First-principles data

compound	space group	case	theory	remark	surface energy [J/m2]
Ta₂W₅(0001)	#166	6.4 Å film	r²SCAN+SOC	-	3.83
Cu₂NiAsS₄(100)	#121	5.2 Å film	MACE-MPA-0 (machine-learned potential)	-	0.37
MoMnFeAl(110)	#216	4.1 Å film	MACE-MPA-0 (machine-learned potential)	-	2.14
Sc₂NiAl(110)	#123	6.8 Å film	r2SCAN meta-GGA	-	1.49
SnGe4S2Te3	R3m	(11-20) surface, 6.1 Å film	r2SCAN meta-GGA	-	0.32
CuBiO3	Pnma	(100) surface, 13.2 Å film	DFT (PBEsol)	-	0.35
Rb₂KOCl(100)	#63	8.2 Å film	r²SCAN+D4	-	0.37
CeCuOS(100)	#129	7.7 Å film	MACE-MPA-0 (machine-learned potential)	-	0.76
SrZnOTe(112̄0)	#186	6.2 Å film	r²SCAN+D4	-	0.60
Nb₆NiCu(100)	#139	9.3 Å film	WC	doubtful: it includes the strain energy of another functional's geometry	2.42
Hf₂Co₃Ge(101̄0)	#194	4.3 Å film	r2SCAN meta-GGA	-	2.58
IrCo₂Pt(112̄0)	#166	7.9 Å film	HSE06 hybrid DFT	doubtful: it includes the strain energy of another functional's geometry	2.06
YCu₄Zn₂(100)	#139	6.4 Å film	HISS	doubtful: it includes the strain energy of another functional's geometry	1.39
TaNi₄P₂(001)	#136	3.5 Å film	r²SCAN+rVV10	doubtful: it includes the strain energy of another functional's geometry	2.31
Sc2BiO2	I4/mmm	(101) surface, 7.0 Å film	WC	-	1.07
rock-salt SrPo(001)	-	10.1 Å film	HISS+SOC	doubtful: it includes the strain energy of another functional's geometry	0.28
Cd₂HgSeTe₂(010)	#8	6.8 Å film	DFT-LDA	doubtful: it includes the strain energy of another functional's geometry	0.34
rock-salt SrS(110)	-	8.4 Å film	vdW-DF	-	0.97
FeCoSn₄(100)	#97	9.5 Å film	DFT (PBEsol)	-	1.06
CaScSe₂(100)	#129	4.0 Å film	DFT (PBEsol)	-	0.81
InGa₂AsSb₂(100)	#44	8.6 Å film	r²SCAN+D4	-	0.64
MgPb3S4	R-3m	(10-10) surface, 3.5 Å film	DFT-LDA	doubtful: it includes the strain energy of another functional's geometry	0.69
CoAgCu₅(112̄0)	#160	3.9 Å film	DFT (PBEsol)	-	1.75
Ag₂SiAs₂(110)	#122	9.6 Å film	DFT (PBEsol)	-	0.46